{"formula": "Ba2YZrO6", "sg": "C2/m", "case": "V(O)^{0} center (4-fold site), periodic cell with 30 atoms", "xc": "PBEsol", "density of states N(E) averaged over approximately E_F ± 0.4 eV [states/eV per atom]": 0.672}